{"formula": "4H hexagonal Ag", "case": "sheared by +1.5% between the [0001] and [11-20] axes", "xc": "EAM (force field)", "strain-induced change in total energy [meV atom⁻¹]": 0.282, "shearing stress (τ) [GPa]": 0.349}
{"formula": "Ti4CdAlC2", "sg": "P-6m2", "case": "+1.6% biaxial strain in the (10-10) plane", "xc": "PBE", "electronic DOS in a window of about ±0.2 eV centered on the Fermi energy [states/eV per atom]": 0.518}
{"formula": "SeSnTe", "case": "isolated sheet", "xc": "r2SCAN", "electronic DOS in a window of about ±0.2 eV centered on the Fermi energy [states/eV per atom]": 0.291}
{"formula": "PbSSeZn", "sg": "R3m", "xc": "SevenNet-0 (machine-learned potential)", "remark": "doubtful: it relaxed to a cell whose proportions differ from the given one's by over 8%", "volume per atom [Å^3/atom]": 26.0}
{"formula": "Al2Ga2AsPSb2", "sg": "Pm", "xc": "rSCAN", "theoretical Eg^dir [eV]": 0.194}
{"formula": "B2CTh", "sg": "R-3m", "xc": "r2SCAN", "formation energy per atom [eV/atom]": -0.62}
{"formula": "Mo3S4Se4V", "sg": "P3m1", "case": "biaxial ε∥ = +1%, (0001) plane", "xc": "LDA", "net magnetization [μ_B/atom]": 0.03}
{"formula": "Cs2HgSe", "sg": "Pm-3m", "xc": "PBEsol", "ρ [g/cm3]": 5.668, "mean nearest-neighbour (NN) spacing [Å]": 3.547, "lattice constant a [Å]": 8.614}